Relaxed structures from a DFT study of the gas-phase oxidative addition Rh(EtCp) + HI → RhH(EtCp)I

They can include metastable forms and fragments. Learned potentials proposed many of the starting structures.

A free molecule (7 C, 10 H, 1 I and 1 Rh atoms, singlet), relaxed in ωB97X-D3(BJ):
19
pbc="F F F"
Rh 1.375 0.815 0.33
C -2.283 0.702 0.362
H -1.74 1.568 0.77
H -2.448 -0.011 1.184
H -3.27 1.04 0.013
C -1.504 0.066 -0.787
H -1.404 0.777 -1.622
H -2.059 -0.804 -1.184
C -0.131 -0.417 -0.418
C 0.248 -1.077 0.832
H -0.389 -1.179 1.709
C 1.595 -1.41 0.749
H 2.205 -1.83 1.548
C 2.086 -1.006 -0.564
H 3.107 -1.136 -0.923
C 0.998 -0.499 -1.312
H 1.021 -0.149 -2.343
H 1.574 2.076 -0.561
I 1.017 2.474 2.214

The reactants' complex (7 C, 10 H, 1 I and 1 Rh atoms, triplet), relaxed in ωB97X-D3(BJ):
19
pbc="F F F"
Rh 1.466 -0.224 -0.342
C -1.986 -0.499 -1.5
H -2.085 -1.526 -1.113
H -2.895 -0.273 -2.081
H -1.123 -0.484 -2.186
C -1.789 0.509 -0.368
H -1.724 1.527 -0.784
H -2.678 0.502 0.288
C -0.565 0.257 0.472
C -0.128 -1.007 0.998
H -0.619 -1.968 0.845
C 1.02 -0.779 1.822
H 1.569 -1.538 2.378
C 1.302 0.617 1.803
H 2.111 1.113 2.339
C 0.328 1.255 0.976
H 0.256 2.324 0.773
I 3.727 0.435 -1.426
H 3.814 -0.241 -2.895
